G0W0@r²SCAN predicts that Sb2Te (space group P-3m1) has a lifetime of electrons at 2 eV by G0W0 of 10.1 fs, an inelastic mean free path of electrons at 2 eV by G0W0 of 12.1 nm, an inelastic mean free path of electrons at 5 eV by G0W0 of 2.3 nm, a lifetime of holes at 2 eV by G0W0 of 6.0 fs and an inelastic mean free path of holes at 2 eV by G0W0 of 6.8 nm.
G0W0@r²SCAN gives AgAuHg (space group Ama2) a lifetime of electrons at 2 eV by G0W0 of 18.1 fs, an inelastic mean free path of electrons at 2 eV by G0W0 of 22.3 nm, an inelastic mean free path of electrons at 5 eV by G0W0 of 4.2 nm, a lifetime of holes at 2 eV by G0W0 of 13.9 fs and an inelastic mean free path of holes at 2 eV by G0W0 of 12.4 nm.
G0W0@r²SCAN gives Sb4Te5 (space group P-3m1) (start: r²SCAN) a lifetime of electrons at 2 eV by G0W0 of 7.0 fs, an inelastic mean free path of electrons at 2 eV by G0W0 of 5.4 nm, a lifetime of holes at 2 eV by G0W0 of 10.5 fs, an inelastic mean free path of holes at 2 eV by G0W0 of 8.6 nm and an inelastic mean free path of electrons at 5 eV by G0W0 of 2.6 nm.
G0W0@r²SCAN gives tricopper silicide (space group I4/mmm) (start: r²SCAN) a lifetime of electrons at 2 eV by G0W0 of 13.2 fs, an inelastic mean free path of electrons at 2 eV by G0W0 of 14.1 nm, a lifetime of holes at 2 eV by G0W0 of 18.6 fs, an inelastic mean free path of holes at 2 eV by G0W0 of 9.3 nm and an inelastic mean free path of electrons at 5 eV by G0W0 of 3.6 nm.
G0W0@r²SCAN gives Ag4ZnAl3 (space group P-6m2) a lifetime of electrons at 2 eV by G0W0 of 13.0 fs, an inelastic mean free path of electrons at 2 eV by G0W0 of 13.2 nm, an inelastic mean free path of electrons at 5 eV by G0W0 of 2.9 nm, a lifetime of holes at 2 eV by G0W0 of 14.7 fs and an inelastic mean free path of holes at 2 eV by G0W0 of 12.6 nm.
G0W0@r²SCAN gives dinickel silicide (space group P-62m) a lifetime of electrons at 2 eV by G0W0 of 9.6 fs, an inelastic mean free path of electrons at 2 eV by G0W0 of 5.1 nm, an inelastic mean free path of electrons at 5 eV by G0W0 of 2.0 nm, a lifetime of holes at 2 eV by G0W0 of 3.8 fs and an inelastic mean free path of holes at 2 eV by G0W0 of 0.4 nm.
G0W0@r²SCAN predicts that BiTe2 (space group P-3m1) has a lifetime of electrons at 2 eV by G0W0 of 12.0 fs, an inelastic mean free path of electrons at 2 eV by G0W0 of 11.8 nm, an inelastic mean free path of electrons at 5 eV by G0W0 of 2.7 nm, a lifetime of holes at 2 eV by G0W0 of 4.0 fs and an inelastic mean free path of holes at 2 eV by G0W0 of 4.4 nm.
G0W0@r²SCAN gives ordered Ta0.75Nb0.25C (space group Pm-3m) a lifetime of electrons at 2 eV by G0W0 of 9.9 fs, an inelastic mean free path of electrons at 2 eV by G0W0 of 5.8 nm, an inelastic mean free path of electrons at 5 eV by G0W0 of 2.6 nm, a lifetime of holes at 2 eV by G0W0 of 13.4 fs and an inelastic mean free path of holes at 2 eV by G0W0 of 8.9 nm.